Compound, Symmetry, Functional, Remark, Formation energy referenced to the Fm-3m phases of NbC and CrC [meV atom⁻¹]
Nb3CrC4 (niobium chromium carbide), "Pm-3m, #221", HSE06, doubtful, -12.73